Pca2₁ Hf$_{0.5}$Zr$_{0.5}$O$_{2}$ with 6.25% Al on cation sites, compensated by vacancies on 1.56% of O sites, epitaxial constraint: polar phase (111), biaxial strain +2%, orientation of lowest energy for this phase, 1 SQS, Hf$_{15}$Zr$_{15}$Al$_{2}$O$_{63}$ by r2SCAN+rVV10 (remark: not checked against measurements) → theoretical band gap (counting any defect levels) 4.0 eV
ZrO$_{2}$ with the monoclinic P21/c structure, Sr acceptors on 9.38% of the cation sublattice, O-site vacancies (4.69%) providing charge compensation, zero external stress, random alloy modelled by one Zr$_{29}$Sr$_{3}$O$_{61}$ SQS by HSE06 on r2SCAN+rVV10 geometries (remark: not checked against measurements) → theoretical band gap (counting any defect levels) 5.1 eV
polar orthorhombic (Pca21) HfO2 with La on 12.5% of the cation sites, Ti on 6.25% of the cation sites and compensating vacancies on 3.12% of the O sites, stress-free, one quasi-random Hf26La4Ti2O62 cell by PBEsol (remark: not checked against measurements; the polar phase is strongly distorted) → theoretical band gap (counting any defect levels) 2.9 eV
Pca2₁ ZrO$_{2}$ with 12.5% Sc on cation sites, compensated by vacancies on 3.12% of O sites, zero external stress, random alloy modelled by one Zr$_{28}$Sc$_{4}$O$_{62}$ SQS by HSE06 on r2SCAN+rVV10 geometries (remark: not checked against measurements; the polar phase is strongly distorted) → theoretical band gap (counting any defect levels) 5.2 eV
parallel heterobilayer of HfS$_{2}$ on GaS with AbbA CaB stacking, site letters run upward, cations lowercase and anions uppercase, layers constrained to equal in-plane lattice constants by optB86b-vdW (remark: not checked against measurements) → theoretical band gap 0.9 eV
polar orthorhombic (Pca2_1) Hf$_{0.5}$Zr$_{0.5}$O$_{2}$, Mo on 12.5% of cation sites, compensating cation vacancies on 6.25% of cation sites, σ = 0, Zr$_{14}$Hf$_{12}$Mo$_{4}$O$_{64}$ SQS (one configuration), lowest path found for P reversal of 32 f.u., no constraint on the path by HSE06 on r2SCAN+rVV10 geometries → theoretical band gap (at the transition state) 3.2 eV
Ruddlesden–Popper Sn$_{2}$Ba$_{3}$O$_{7}$ by HSE06 on r2SCAN+rVV10 geometries → theoretical band gap 3.6 eV
the 180° domain wall on (10-10) in wurtzite GaN, the zigzag inversion boundary IDB*, at +4% biaxial strain across the polar axis by r2SCAN+rVV10 (remark: not checked against measurements; small changes of the gap are unreliable) → theoretical band gap (of a single domain, on the supercell's k-mesh) 1.8 eV, theoretical band gap (with the walls, on the supercell's k-mesh) 1.8 eV, VBM shift relative to a single domain 0.03 eV, change in conduction band minimum from the single-domain value 0.00 eV
wurtzite AlN with Gd on 33.3% of the cation sites, stress-free, one quasi-random Al32Gd16N48 cell, uniform polarization reversal through the layered hexagonal structure by HSE06 on r2SCAN+rVV10 geometries (remark: 4f levels left out) → theoretical band gap (at the transition state) 2.3 eV
perovskite ErLaO$_{3}$ by r2SCAN+rVV10 (remark: this method missed its lab check; 4f levels left out) → theoretical band gap 5.0 eV
a (101) superlattice of rutile TiO2 and SiO2, 2 and 2 cation planes in turn, stress-free, space group P21/c by HSE06 on r2SCAN+rVV10 geometries (remark: not checked against measurements) → theoretical band gap 3.5 eV
perovskite phase of SrZrO$_{3}$, film orientation: (001), biaxial strain: -2%, SG: P21/m by r2SCAN+rVV10 (remark: not checked against measurements) → theoretical band gap 4.3 eV
TiO$_{2}$:Y (rutile, 2 Y_Ti + 1 V_O in 12 f.u.), most favorable arrangement found, P1 symmetry, no external stress by r2SCAN+rVV10 (remark: not checked against measurements; the rutile cell can't hold a distortion that may lower it) → theoretical band gap 2.4 eV
antiparallel bilayer of boron phosphide on WS2 in AbA Cb stacking, site letters run upward, cations lowercase and anions uppercase, layers constrained to equal in-plane lattice constants by rev-vdW-DF2 (remark: not checked against measurements) → theoretical band gap 0.9 eV
polar orthorhombic (Pca21) HfO2 with Mg on 3.12% of the cation sites and compensating vacancies on 1.56% of the O sites, clamped to the polar phase's (111) plane at -2% biaxial strain, in its own lowest orientation, one quasi-random Hf31MgO63 cell by r2SCAN+rVV10 (remark: not checked against measurements) → theoretical band gap (counting any defect levels) 4.2 eV
HfO$_{2}$ in the antipolar Pbca structure with a cation-site Ti doping level of 6.25%, epitaxial constraint: polar phase (111), biaxial strain 0%, orientation of lowest energy for this phase, 1 SQS, Hf$_{30}$Ti$_{2}$O$_{64}$ by HSE06 on r2SCAN+rVV10 geometries (remark: not checked against measurements) → theoretical band gap (counting any defect levels) 4.7 eV
tetragonal (P42/nmc) ZrO2 with Gd on 6.25% of the cation sites and compensating vacancies on 1.56% of the O sites, clamped to the polar phase's (001) plane at +3% biaxial strain, in its own lowest orientation, one quasi-random Zr30Gd2O63 cell by HSE06 on r2SCAN+rVV10 geometries (remark: not checked against measurements; the tetragonal cell is distorted, and is tetragonal only on average; 4f levels left out) → theoretical band gap (counting any defect levels) 5.7 eV
tetragonal (P42/nmc) HfO2 with N on 3.12% of the anion sites and compensating vacancies on 1.56% of the O sites, clamped to the polar phase's (001) plane at +2% biaxial strain, in its own lowest orientation, Hf32O61N2 cell by HSE06 on r2SCAN+rVV10 geometries (remark: not checked against measurements; the tetragonal cell is distorted, and is tetragonal only on average) → theoretical band gap (counting any defect levels) 5.2 eV
Hf$_{0.5}$Zr$_{0.5}$O$_{2}$ in the antipolar Pbca structure with a cation-site Si doping level of 6.25%, epitaxial constraint: polar phase (111), biaxial strain +1%, orientation of lowest energy for this phase, 1 SQS, Hf$_{15}$Zr$_{15}$Si$_{2}$O$_{64}$ by r2SCAN+rVV10 (remark: not checked against measurements) → theoretical band gap (counting any defect levels) 4.1 eV
Lu-substituted Al$_{0.75}$Sc$_{0.25}$N in the layered hexagonal phase, kept flat, with Lu at 4.17% cation-site occupancy, zero external stress, random alloy modelled by one Al$_{34}$Sc$_{12}$Lu$_{2}$N$_{48}$ SQS by LDA (remark: the same calculation in HSE06 missed its lab check) → theoretical band gap (counting any defect levels) 1.6 eV
Hf$_{0.5}$Zr$_{0.5}$O$_{2}$ + 18.8 at.% Fe (cation basis), orthorhombic Pbca, antipolar, with 4.69% of O sites empty to balance the dopant charge, zero external stress, random alloy modelled by one Hf$_{13}$Zr$_{13}$Fe$_{6}$O$_{61}$ SQS by HSE06 on r2SCAN+rVV10 geometries (remark: not checked against measurements) → theoretical band gap (counting any defect levels) 3.4 eV
wurtzite AlN with Ca on 4.17% of the cation sites and Ti on 4.17% of the cation sites, stress-free, one quasi-random Al44Ca2Ti2N48 cell, lowest unconstrained path found for polarization reversal in 48 formula units by HSE06 on r2SCAN+rVV10 geometries → theoretical band gap (at the transition state) 3.9 eV
the 180° domain wall on (21-30) in wurtzite InN, an IDB* with a kink every 2½ cells, whose step moves those kinks by r2SCAN+rVV10 (remark: not checked against measurements; one structure has almost no gap; small changes of the gap are unreliable) → theoretical band gap (of a single domain, on the supercell's k-mesh) 0.1 eV, theoretical band gap (with the walls, on the supercell's k-mesh) 0.1 eV, VBM shift relative to a single domain 0.00 eV, change in conduction band minimum from the single-domain value 0.02 eV
non-polar orthorhombic (Pbcn) HfO2 with uncompensated vacancies on 6.25% of the O sites, stress-free, Hf32O60 cell by r2SCAN (remark: not checked against measurements) → theoretical band gap (counting any defect levels) 0.7 eV